Calculated properties

formula, case, method, remark, result
H at an interstitial site in amorphous InGaZnO4 formed by cooling at 270 K/ps, sample-averaged, HISS + transition-state theory with r2SCAN prefactors, "a learned potential made the glass; the activation energy is too high, to judge by measurements", "log10 of the defect's diffusivity in cm²/s (at 100 °C, Fermi level at the conduction band minimum, with trapping at charge -1) -21.5; log10 of the defect's diffusivity in cm²/s (at 200 °C, Fermi level at the conduction band minimum, with trapping at charge -1) -17.1; log10 of the defect's diffusivity in cm²/s (at 300 °C, Fermi level at the conduction band minimum, with trapping at charge -1) -14.3; log10 of the defect's diffusivity in cm²/s (at 400 °C, Fermi level at the conduction band minimum, with trapping at charge -1) -12.3"
O vacancy in amorphous In–Ga–Zn–O with a cation ratio In:Ga:Zn of 1:1:2, "N = 162 atoms, sample 4", HISS + transition-state theory with r2SCAN prefactors, a learned potential made the glass; not checked against measurements; corrected for the glass's own relaxation, "log10 of the defect's diffusivity in cm²/s (charge +2, at 100 °C) -16.8; log10 of the defect's diffusivity in cm²/s (charge +2, at 200 °C) -13.8; log10 of the defect's diffusivity in cm²/s (charge +2, at 300 °C) -11.8; log10 of the defect's diffusivity in cm²/s (charge +2, at 400 °C) -10.5"
V_O in amorphous In-Ga-O (In:Ga = 1:1 at. ratio), sample-averaged, HSE06 + transition-state theory with r2SCAN prefactors, a learned potential made the glass; not checked against measurements, "log10 of the defect's diffusivity in cm²/s (charge +2, at 100 °C) -20.4; log10 of the defect's diffusivity in cm²/s (charge +2, at 200 °C) -16.4; log10 of the defect's diffusivity in cm²/s (charge +2, at 300 °C) -13.8; log10 of the defect's diffusivity in cm²/s (charge +2, at 400 °C) -12.0"
O vacancy in amorphous In–Ga–Zn–O with a cation ratio In:Ga:Zn of 2:3:1, "N = 174 atoms, sample 1", HSE06 (relaxed in HSE06) + transition-state theory with r2SCAN prefactors, a learned potential made the glass; not checked against measurements, "log10 of the defect's diffusivity in cm²/s (charge +2, at 100 °C) -23.8; log10 of the defect's diffusivity in cm²/s (charge +2, at 200 °C) -18.9; log10 of the defect's diffusivity in cm²/s (charge +2, at 300 °C) -15.7; log10 of the defect's diffusivity in cm²/s (charge +2, at 400 °C) -13.6"
O vacancy in amorphous In–Ga–Zn–O with a cation ratio In:Ga:Zn of 1:4:1, "N = 174 atoms, sample 2", HSE06 + transition-state theory with r2SCAN prefactors, a learned potential made the glass; not checked against measurements, "log10 of the defect's diffusivity in cm²/s (charge +2, at 100 °C) -17.3; log10 of the defect's diffusivity in cm²/s (charge +2, at 200 °C) -14.0; log10 of the defect's diffusivity in cm²/s (charge +2, at 300 °C) -11.9; log10 of the defect's diffusivity in cm²/s (charge +2, at 400 °C) -10.4"
O vacancy in amorphous In–Ga–Zn–O with a cation ratio In:Ga:Zn of 2:1:3, "N = 162 atoms, sample 5", r2SCAN + transition-state theory, a learned potential made the glass; not checked against measurements, "log10 of the defect's diffusivity in cm²/s (at 100 °C, Fermi level at the conduction band minimum, with trapping at charge 0) -21.0; log10 of the defect's diffusivity in cm²/s (at 200 °C, Fermi level at the conduction band minimum, with trapping at charge 0) -16.9; log10 of the defect's diffusivity in cm²/s (at 300 °C, Fermi level at the conduction band minimum, with trapping at charge 0) -14.2; log10 of the defect's diffusivity in cm²/s (at 400 °C, Fermi level at the conduction band minimum, with trapping at charge 0) -12.4"
V_O in amorphous In-Zn-O (In:Zn = 1:5 at. ratio), "N = 150 atoms, sample 2", HSE06 + transition-state theory with r2SCAN prefactors, a learned potential made the glass; not checked against measurements; a lower path may be missing, "log10 of the defect's diffusivity in cm²/s (charge +2, at 100 °C) -24.3; log10 of the defect's diffusivity in cm²/s (charge +2, at 200 °C) -19.2; log10 of the defect's diffusivity in cm²/s (charge +2, at 300 °C) -15.9; log10 of the defect's diffusivity in cm²/s (charge +2, at 400 °C) -13.6"
O vacancy in amorphous In–Ga–Zn–O with a cation ratio In:Ga:Zn of 1:3:2, "N = 168 atoms, sample 3", DD-PBE0 + transition-state theory with r2SCAN prefactors, a learned potential made the glass; not checked against measurements; the highest saddle's energy is only estimated, "log10 of the defect's diffusivity in cm²/s (charge +2, at 100 °C) -18.8; log10 of the defect's diffusivity in cm²/s (charge +2, at 200 °C) -15.0; log10 of the defect's diffusivity in cm²/s (charge +2, at 300 °C) -12.7; log10 of the defect's diffusivity in cm²/s (charge +2, at 400 °C) -11.1"
V_O in amorphous Ga-Zn-O (Ga:Zn = 1:1 at. ratio), "N = 162 atoms, sample 3", HISS + transition-state theory with r2SCAN prefactors, a learned potential made the glass; not checked against measurements, "log10 of the defect's diffusivity in cm²/s (charge +2, at 100 °C) -23.3; log10 of the defect's diffusivity in cm²/s (charge +2, at 200 °C) -18.2; log10 of the defect's diffusivity in cm²/s (charge +2, at 300 °C) -14.9; log10 of the defect's diffusivity in cm²/s (charge +2, at 400 °C) -12.7"
V_O in amorphous Ga-Zn-O (Ga:Zn = 1:5 at. ratio), "N = 150 atoms, sample 6", r2SCAN + transition-state theory, a learned potential made the glass; not checked against measurements; corrected for the glass's own relaxation, "log10 of the defect's diffusivity in cm²/s (charge +2, at 100 °C) -18.2; log10 of the defect's diffusivity in cm²/s (charge +2, at 200 °C) -14.7; log10 of the defect's diffusivity in cm²/s (charge +2, at 300 °C) -12.4; log10 of the defect's diffusivity in cm²/s (charge +2, at 400 °C) -10.8"
H interstitial in amorphous In-Ga-O (In:Ga = 1:5), sample-averaged, HISS + transition-state theory with r2SCAN prefactors, "a learned potential made the glass; the activation energy is too high, to judge by measurements", "log10 of the defect's diffusivity in cm²/s (charge +1, at 100 °C) -20.7; log10 of the defect's diffusivity in cm²/s (charge +1, at 200 °C) -16.5; log10 of the defect's diffusivity in cm²/s (charge +1, at 300 °C) -13.8; log10 of the defect's diffusivity in cm²/s (charge +1, at 400 °C) -11.9"
V_O in amorphous Ga-Zn-O (Ga:Zn = 1:2 at. ratio), "N = 156 atoms, sample 7", HSE06 (relaxed in HSE06) + transition-state theory with r2SCAN prefactors, a learned potential made the glass; not checked against measurements; corrected for the glass's own relaxation, "log10 of the defect's diffusivity in cm²/s (at 100 °C, Fermi level at the conduction band minimum, with trapping at charge 0) -21.9; log10 of the defect's diffusivity in cm²/s (at 200 °C, Fermi level at the conduction band minimum, with trapping at charge 0) -17.0; log10 of the defect's diffusivity in cm²/s (at 300 °C, Fermi level at the conduction band minimum, with trapping at charge 0) -13.8; log10 of the defect's diffusivity in cm²/s (at 400 °C, Fermi level at the conduction band minimum, with trapping at charge 0) -11.7"
an O vacancy in amorphous In2O3, 180-atom sample no. 2, r2SCAN + transition-state theory, a learned potential made the glass; not checked against measurements; corrected for the glass's own relaxation, "log10 of the defect's diffusivity in cm²/s (charge +2, at 100 °C) -17.4; log10 of the defect's diffusivity in cm²/s (charge +2, at 200 °C) -14.2; log10 of the defect's diffusivity in cm²/s (charge +2, at 300 °C) -12.0; log10 of the defect's diffusivity in cm²/s (charge +2, at 400 °C) -10.6"
V_O in amorphous In-Ga-O (In:Ga = 1:2 at. ratio), "N = 180 atoms, sample 1", DD-PBE0 + transition-state theory with r2SCAN prefactors, a learned potential made the glass; not checked against measurements; a lower path may be missing, "log10 of the defect's diffusivity in cm²/s (at 100 °C, Fermi level at the conduction band minimum, with trapping at charge 0) -23.7; log10 of the defect's diffusivity in cm²/s (at 200 °C, Fermi level at the conduction band minimum, with trapping at charge 0) -18.5; log10 of the defect's diffusivity in cm²/s (at 300 °C, Fermi level at the conduction band minimum, with trapping at charge 0) -15.1; log10 of the defect's diffusivity in cm²/s (at 400 °C, Fermi level at the conduction band minimum, with trapping at charge 0) -12.8"
H interstitial in amorphous In-Zn-O (In:Zn = 1:1), sample-averaged, HSE06 + transition-state theory with r2SCAN prefactors, "a learned potential made the glass; the activation energy is too high, to judge by measurements", "log10 of the defect's diffusivity in cm²/s (at 100 °C, Fermi level at the conduction band minimum, with trapping at charge -1) -17.3; log10 of the defect's diffusivity in cm²/s (at 200 °C, Fermi level at the conduction band minimum, with trapping at charge -1) -14.0; log10 of the defect's diffusivity in cm²/s (at 300 °C, Fermi level at the conduction band minimum, with trapping at charge -1) -11.8; log10 of the defect's diffusivity in cm²/s (at 400 °C, Fermi level at the conduction band minimum, with trapping at charge -1) -10.3"
O vacancy in amorphous In–Ga–Zn–O with a cation ratio In:Ga:Zn of 1:2:1, "N = 171 atoms, sample 6", HISS + transition-state theory with r2SCAN prefactors, a learned potential made the glass; not checked against measurements, "log10 of the defect's diffusivity in cm²/s (charge +2, at 100 °C) -21.9; log10 of the defect's diffusivity in cm²/s (charge +2, at 200 °C) -17.5; log10 of the defect's diffusivity in cm²/s (charge +2, at 300 °C) -14.6; log10 of the defect's diffusivity in cm²/s (charge +2, at 400 °C) -12.5"